Computed values

Calculations on the (100) surface plane of tetragonal BiGa₂S₄ [P4/nnc, #126] with DFT-r2SCAN yield a valence band maximum below the vacuum level of 6.53 eV.